Compound, System, Functional, ⁶⁹Ga quadrupole coupling constant [MHz], Local spin population from Voronoi analysis [electrons]
wurtzite gallium nitride, "S_N–V_N center, charge +1, spin 1/2, about C1 symmetry, nucleus: Ga with 4 N at 1.94 to 1.95 Å, 5.46 Å from the atom with the most spin", DD-PBE0 on HSE06 geometries, 2.94, 0.006